When gaseous Ru(OH)2F3 is calculated with ωB97M-V//ωB97X-D3(BJ), the energy of the quartet relative to the doublet is 25.5 kJ/mol.